{"compound": "LaHfBiO6", "space_group": "P312, No. 149", "method": "r2SCAN", "remark": "doubtful", "orientationally averaged effective hole mass (harmonic average) [m0]": 3.670}
{"compound": "LuHAt2", "space_group": "P63/mmc, No. 194", "method": "TASK", "orientationally averaged effective hole mass (harmonic average) [m0]": 0.830}
{"compound": "calcium hexafluoroplumbate", "space_group": "R-3, No. 148", "method": "mBJ", "remark": "doubtful", "orientationally averaged effective hole mass (harmonic average) [m0]": 7.418}
{"compound": "Cd3SbBr2Cl", "space_group": "Pm, No. 6", "method": "PBEsol", "orientationally averaged effective hole mass (harmonic average) [m0]": 0.183, "Voigt–Reuss–Hill shear modulus [GPa]": 5.60, "Young's modulus (Voigt–Reuss–Hill average) [GPa]": 14.87, "maximum zone-centre phonon frequency ω_max of the modelled cell [cm^-1]": 238.0, "mixing energy relative to Cd3SbBr3 and Cd3SbCl3 in the Pm structure [meV atom⁻¹]": -1.780, "Poisson's ratio (Hill)": 0.328}
{"compound": "Sn3Pb5O12", "space_group": "P1, No. 1", "method": "r2SCAN+rVV10", "remark": "doubtful", "orientationally averaged effective hole mass (harmonic average) [m0]": 1.935}
{"compound": "Zn4Sn3GeN8", "space_group": "P1, No. 1", "method": "r2SCAN", "orientationally averaged effective hole mass (harmonic average) [m0]": 0.307, "maximum zone-centre phonon frequency ω_max of the modelled cell [cm^-1]": 706.5, "mixing energy relative to ZnGeN2 and ZnSnN2 in the Pna21 structure [meV atom⁻¹]": 9.812}
{"compound": "YSbO3", "space_group": "R3m, No. 160", "method": "LDA", "remark": "doubtful", "orientationally averaged effective hole mass (harmonic average) [m0]": 2.103}
{"compound": "BaSiClF5", "space_group": "I4mm, No. 107", "method": "PBEsol", "remark": "doubtful", "orientationally averaged effective hole mass (harmonic average) [m0]": 4.646}
{"compound": "Hf2Sn2PtS10", "space_group": "P-3m1", "method": "TM", "orientationally averaged effective hole mass (harmonic average) [m0]": 1.804}
{"compound": "K2ThI2Br4", "space_group": "C2/m, No. 12", "method": "rVV10", "remark": "doubtful", "orientationally averaged effective hole mass (harmonic average) [m0]": 0.794}
{"compound": "Cd2ZnS2Te", "space_group": "I-4m2", "method": "LDA", "remark": "doubtful", "orientationally averaged effective hole mass (harmonic average) [m0]": 0.199}
{"compound": "Sr4SnGeO8", "space_group": "C2/m", "method": "SG4", "remark": "doubtful", "orientationally averaged effective hole mass (harmonic average) [m0]": 1.401}